First-principles data

At the hybrid DFT (HSE06) level, orthorhombic Ba₂P₂S₅ in Pca2₁ shows a calculated VBM–CBM gap of 2.33 eV.
According to DFT (r2SCAN), rhombohedral ordered Mg₀.₈Hg₀.₂S in R3m (remark: no self-trapped carrier was found) has a STH binding energy of 0.00 eV.